Calculated properties

formula; symmetry; system; functional; remark; result
one Re atom on free-standing graphene with a divacancy whose 4 rim atoms are replaced by N; -; -; HSE06+rVV10 on r²SCAN+rVV10 geometries; "the same calculation in r2SCAN+rVV10 missed its lab check; a second code binds it more weakly"; "binding strength at the deepest site, measured from the isolated atom (positive if bound) 6.98 eV; penetration transition-state energy vs. free atom -6.99 eV"
isolated system of one neutral nitrogen atom and one neutral indium atom; -; putative electronic ground state; scalar-relativistic r²SCAN; -; "highest occupied molecular orbital energy at a separation of 0.15 Å -7.66 eV; highest occupied molecular orbital energy at a separation of 0.2 Å -7.30 eV; highest occupied molecular orbital energy at a separation of 0.25 Å -7.13 eV; highest occupied molecular orbital energy at a separation of 0.3 Å -6.68 eV; highest occupied molecular orbital energy at a separation of 0.35 Å -6.74 eV; highest occupied molecular orbital energy at a separation of 0.4 Å -7.24 eV"
polar orthorhombic (Pca21) HfO2 with La on 3.12% of the cation sites and Ta on 3.12% of the cation sites; -; stress-free, one quasi-random Hf30LaTaO64 cell, single domain, axis 1 the long one and 3 along the polarization as counted from fluorite; LDA; not checked against measurements; "stiffness coefficient C11 411 GPa; stiffness coefficient C22 411 GPa; stiffness coefficient C33 387 GPa; stiffness coefficient C23 141 GPa; stiffness coefficient C13 131 GPa; stiffness coefficient C12 169 GPa"
β-Si3N4(0001) with 6.0 NH2 and 6.0 NH per nm²; -; band of the antisymmetric N-H stretch of NH2 bonded to Si (one mode per cell) at the reacting site after the step N-H* + MoF6 → N-MoF5* + HF, 1.5 nm² cell; rev-vdW-DF2; "such values missed their lab check in r2SCAN+rVV10; the product may have lower forms"; wave number (harmonic) 3483 cm^-1
Ba2BiSb2; Immm; r2SCAN structure, axes a < b < c; HSE06; without dispersion, so weakly bound layers or chains may lie too far apart; "ρ₀λ product along a (constant mean free path approximation) 35.2 ×10⁻¹⁶ Ω m²; b-axis ρ₀λ figure of merit in the constant-mean-free-path approximation 13.0 ×10⁻¹⁶ Ω m²; ρ₀λ product along c (constant mean free path approximation) 385 ×10⁻¹⁶ Ω m²; ρ×λ figure of merit (constant mean free path, from the isotropic average of the conductivity tensor) 27.9 ×10⁻¹⁶ Ω m²"
gas-phase SiOBr2 fragmenting into SiBr2 and atomic oxygen; -; -; PBE0-D3(BJ)//ωB97X-D3(BJ); not checked against measurements; 0 K bond dissociation energy 5.31 eV
splitting of chemisorbed SiCl3I into adsorbed SiCl3 and an iodine adatom on Si-terminated WSi2(112) with the tetragonal structure; -; -; RPBE//rev-vdW-DF2; not checked against measurements; ΔrE for separately adsorbed species -1.60 eV
excess hydrogen atom in a-Mo2C; -; in one cell, at the most stable site, with nearby atoms Mo 1.97, Mo 2.01, Mo 2.07, Mo 2.07, Mo 2.08, Mo 2.14 Å away, without zero-point energy; RPBE on rescaled r²SCAN geometries; "not checked against measurements; a learned potential made the glass"; solution energy per atom at the most stable site relative to H2 gas -0.03 eV